Simulation summary

Hf2Sn intermetallic in P63/mmc
functional: MS0
remark: doubtful
DOS near EF (about ±0.2 eV): 0.393 states/eV per atom

BaInGeH in P3m1
functional: GGA-PBEsol
remark: without LO-TO splitting
highest Γ-point phonon frequency: 986 1/cm

VGeO4 in I-4, -3% uniaxial strain along [001], other dimensions held
functional: GGA-PBEsol
calculated VBM–CBM gap: 0.0 eV

Co2PtNi intermetallic in I4/mmm
functional: PET-OMat-S (machine-learned potential)
shear modulus (VRH average): 94.33 GPa
Hill-averaged Young's modulus: 238.1 GPa
elastic constant C11: 251.7 GPa
elastic constant C12: 149.1 GPa
elastic constant C13: 114.0 GPa
elastic constant C33: 246.8 GPa